Q: What does MACE-MPA-0 (machine-learned potential) give for Au3Al3SeS5 (space group #8)?
A: The V/N is 20 Å3/atom.

Q: What does LDA give for a (0001)-oriented film of Mg6Ir2Rh (about 8 Å thick (on the ordered crystal's own axes), with Ag for the outermost Mg)?
A: The average DOS within approximately ±0.2 eV of the Fermi level is 0.577 states/eV per atom.